PET-OMat-S (machine-learned potential) predicts that AgGePSe (R3m) (remark: without LO-TO splitting) has a highest optical phonon frequency at Γ of 320 cm-1.
PET-OMAD-S (machine-learned potential) predicts that Al$_3$InN$_3$As (Pm, monoclinic) has an atomic volume of 14.1 Å³/atom.
HSE06+D3(BJ) predicts that VMoSe3Te (P3m1) has a net spin moment of 0.17 Bohr magnetons per atom.
PBEsol predicts that Co$_3$Hf (Pm$\bar{3}$m, cubic) (on the lattice of HfIr3) has an electronic DOS in a window of about ±0.2 eV centered on the Fermi energy of 1.348 states/eV per atom, an average v$_F$ of 1.976 10⁵ m/s, a spin polarisation near the Fermi level of -93.60 % and a maximum spin magnetic moment on a single atom of 1.100 Bohr magnetons.